Computed values

* EuClF (space group P4/nmm): DFT-r2SCAN bulk modulus B0 56 GPa
* Gd2KCl4F3 (space group Cmmm): DFT-r2SCAN bulk modulus B0 48 GPa